Q: What does r²SCAN+rVV10 give for the band of the umbrella of CH3 bonded to C (mixed with the wag of CH2 bonded to C and N; 8 modes per cell) at the reacting site after the step O-H* + Hf(NEt2)4 → O-Hf(NEt2)3* + HNEt2 on α-cristobalite SiO2(101) with 4.9 single silanols per nm² (1.6 nm² cell) (remark: not checked against measurements; the product may have lower forms)?
A: The infrared intensity per cell for polarization perpendicular to the surface is 17 km/mol.

Q: What does binary-encounter-Bethe (BEB) theory on G0W0 levels//ωB97X-D3(BJ) give for gaseous Si(iBu)F3 (name: trifluoro(isobutyl)silane) (remark: not checked against measurements)?
A: The electron-impact ionization rate constant (Maxwellian EEDF, Te = 2 eV) is 1.3e-16 m³/s, the electron-impact ionization rate constant (Maxwellian EEDF, Te = 3 eV) is 1.5e-15 m³/s, the electron-impact ionization rate constant (Maxwellian EEDF, Te = 5 eV) is 1.4e-14 m³/s and the electron-impact ionization rate constant (Maxwellian EEDF, Te = 10 eV) is 9e-14 m³/s.

Q: What does BEEF-vdW on rescaled rev-vdW-DF2 geometries give for B diffusion into the Cu(110) surface (B areal density 1.8 nm⁻², from the energetically preferred site in the top 2.15 Å to that 2.15–4.3 Å below the surface) (remark: not checked against measurements; a host atom moved far off its site)?
A: The energy barrier for the entire pathway, neglecting zero-point vibrational energy is 0.83 eV.

Task: estimate the HSE06 result for interstitial Rh in α-Al2O3 [R-3c] (charge 0, spin 1/2, about C1 symmetry, nucleus: O with 4 Al at 1.91 to 2.06 Å and 1 Rh at 2.26 Å, 2.26 Å from the atom with the most spin).
Answer: ¹⁷O A-tensor eigenvalue of smallest magnitude -49.2 MHz, ¹⁷O A-tensor eigenvalue of intermediate magnitude -49.3 MHz, largest-magnitude principal value of the ¹⁷O hyperfine tensor -76.5 MHz and core contribution to the ¹⁷O Fermi contact term 6.30 MHz

Q: What does HSE06 give for a substitutional germanium impurity at the aluminum site neighboring a nitrogen-site vacancy (Ge_Al–V_N) in aluminum nitride (charge -1, spin 1/2, about Cs symmetry, nucleus: N with 4 Al at 1.86 to 1.92 Å, 3.57 Å from the atom with the most spin, mean of 2 alike) (remark: this charge is never the stable one)?
A: The ¹⁴N principal hyperfine coupling constant (smallest in magnitude) is 21.3 MHz, the ¹⁴N principal hyperfine coupling constant (middle by magnitude) is 21.4 MHz, the A(¹⁴N) principal value (largest in magnitude) is 29.7 MHz and the core-polarization contribution to the ¹⁴N isotropic hyperfine coupling constant is -2.34 MHz.

Q: What does r²SCAN+rVV10//rev-vdW-DF2 give for the reaction AlH3(N(CH3)3)* → AlH3* + N(CH3)3* on Al-terminated Al3Ta(110) precovered with 15.1 F per nm² (1.4 nm² surface supercell) (remark: the same calculation in rev-vdW-DF2 missed its lab check on clean surfaces' barriers; the layer has a lower arrangement that the search missed; the surface itself rearranges; counts from the reactant's rearranged layer; the top may be too high, as its layer is in a higher form than the reactant's; the search may have missed a lower arrangement of the layer; may include a further rebuilding of the surface; only an estimate, as no saddle converged; it binds differently on the clean surface)?
A: The change in transition-state energy from the clean surface, with both energies relative to the gas is 0.45 eV.

Q: What does PW6B95-D3(BJ)//ωB97X-D3(BJ) give for the gas-phase abstraction SiH(N(CH3)2)3 + H → SiH(N(CH2)(CH3))(N(CH3)2)2 + H2 (remark: the same calculation in ωB97M-V missed its lab check on activation energies)?
A: The activation enthalpy at 298 K relative to the separated reactants on the doublet surface is -0.4 kJ/mol.

Q: What does rev-vdW-DF2 give for SiHCl3* → SiHCl2* + Cl* on the Si-terminated NbSi2(10-12) surface with 3.9 N(CH3)2/nm² preadsorbed (1.53 nm² surface supercell) (remark: this method missed its lab check on clean surfaces' barriers; the barrier may be too low, as DFT didn't follow the whole path)?
A: The activation barrier relative to the adsorbed reactant is 1.29 eV and the apparent activation energy relative to the gas-phase reactant is 0.89 eV.